Task: estimate the the RPA on a reaction (on r²SCAN's orbitals) result for AlMgLiH₆ (P321).
Answer: mean energy to give off all its H2 by the RPA 0.66 eV per molecule